| Compound | Symmetry | System | Functional | Remark | Result |
|---|---|---|---|---|---|
| Ba2Au6AgZn intermetallic | C2/m | (0 1 0)-oriented surface, 6.9 Å thick film | r²SCAN | doubtful | DOS near EF (about ±0.2 eV) 0.287 states/eV per atom |
| U2SbN2 | P-3m1 | - | PBEsol | - | DOS near EF (about ±0.2 eV) 1.726 states/eV per atom; spin polarisation of the electronic states near the Fermi level 74.46 %; max. atomic spin moment ms 1.090 μ_B |
| Y5P4Sb | R-3m | - | BEEF-vdW | - | DOS near EF (about ±0.2 eV) 0.157 states/eV per atom |
| zinc zirconium germanide Zn2ZrGe2 | Cmcm | - | PBEsol | - | DOS near EF (about ±0.2 eV) 0.296 states/eV per atom; Hill shear modulus 54.35 GPa; E_VRH 140.4 GPa; Poisson's ratio νH in the Hill approximation 0.292; longitudinal sound velocity vl (polycrystalline) 4.949 km s⁻¹; polycrystalline transverse sound velocity 2.683 km s⁻¹ |
| Ag3CuAl3 | I4mm | (110) surface, 10.5 Å film | SG4 | - | DOS near EF (about ±0.2 eV) 0.272 states/eV per atom |
| ScPd7Ge2 | - | (100) film, about 8 Å thick (on the ordered crystal's own axes), with Pt for the outermost Pd | HSE12s | - | DOS near EF (about ±0.2 eV) 0.274 states/eV per atom |
| Ni8Sn2Sb | Immm | (001) surface, 5.5 Å film | PBEsol | - | DOS near EF (about ±0.2 eV) 0.837 states/eV per atom |
| RuCo3 intermetallic | P-3m1 | (10-10)-oriented surface, 6.7 Å thick film | HSEsol | - | DOS near EF (about ±0.2 eV) 0.426 states/eV per atom; spin polarisation of the electronic states near the Fermi level -22.26 %; max. atomic spin moment ms 2.155 μ_B |
| iridium manganese telluride Ir2MnTe6 | C2/m | (0 1 0)-oriented surface, 7.9 Å thick film | HSE06 | - | DOS near EF (about ±0.2 eV) 0.350 states/eV per atom; spin polarisation of the electronic states near the Fermi level 24.11 %; max. atomic spin moment ms 4.406 μ_B |
| CaYTeSe | R3m | - | HSE06 | - | DOS near EF (about ±0.2 eV) 0.349 states/eV per atom; mean magnitude of the group velocity on the Fermi surface 6.491 10⁵ m/s |
| HfPtCuIn intermetallic | F-43m | (1 1 0)-oriented surface, 4.6 Å thick film | LDA | - | DOS near EF (about ±0.2 eV) 0.661 states/eV per atom |
| Ir2Co intermetallic | - | (110)-cut slab, film thickness ~9 Å, {100}-oriented with respect to the parent cubic axes | HSE06 | - | DOS near EF (about ±0.2 eV) 0.575 states/eV per atom; spin polarisation of the electronic states near the Fermi level -2.55 %; max. atomic spin moment ms 2.265 μ_B |
| IrRh2Pt | P4/mmm | (110) surface, 5.7 Å film | HSEsol+SOC | - | DOS near EF (about ±0.2 eV) 0.930 states/eV per atom |
| titanium vanadium germanide TiVGe | I4/mmm | (0 0 1)-oriented surface, 20.8 Å thick film | r2SCAN+D3(BJ) | - | DOS near EF (about ±0.2 eV) 0.666 states/eV per atom |
| titanium cobalt germanide TiCoGe | Pnma | (1 0 0)-oriented surface, 6.1 Å thick film | PBEsol | - | DOS near EF (about ±0.2 eV) 0.611 states/eV per atom |
| zirconium titanium nitride Zr3Ti2N5 | I4/mmm | - | PBEsol | - | DOS near EF (about ±0.2 eV) 0.392 states/eV per atom |
| Ba2La4As3N2 (1 0 1) surface | I4/mmm | 14.3 Å thick film | HISS | - | DOS near EF (about ±0.2 eV) 0.280 states/eV per atom |
| nickel antimonide Ni3Sb | Pm-3m | (1 1 1)-oriented surface, 4.2 Å thick film | PBEsol | doubtful: the average over energy may be far from the value at the Fermi level itself, and can even change the other way | DOS near EF (about ±0.2 eV) 1.180 states/eV per atom |
| lanthanum indium telluride La4InTe3 | I4/mmm | (1 0 0)-oriented surface, 12.8 Å thick film | r²SCAN | - | DOS near EF (about ±0.2 eV) 0.411 states/eV per atom |
| Au2Ag6Sb | - | (010) film, about 13 Å thick (on the ordered crystal's own axes), with Hg for the outermost Ag | mBEEF | - | DOS near EF (about ±0.2 eV) 0.317 states/eV per atom |
| Sr4Ag | Fdd2 | - | LDA | - | DOS near EF (about ±0.2 eV) 0.892 states/eV per atom |
| gold tin phosphide AuSn5P4 | I4/mmm | - | HSE06 | - | DOS near EF (about ±0.2 eV) 0.349 states/eV per atom |
| hexagonal FeGe (10-11) surface | - | 10.6 Å thick film | HSE12s | - | DOS near EF (about ±0.2 eV) 0.287 states/eV per atom; spin polarisation of the electronic states near the Fermi level 3.37 %; max. atomic spin moment ms 3.034 μ_B |
| titanium niobium antimonide Ti2NbSb | - | (110)-cut slab, thickness: approx. 10 Å, indexing: ordered cell, substitution: As for outermost Sb | HSE06 | - | DOS near EF (about ±0.2 eV) 0.611 states/eV per atom |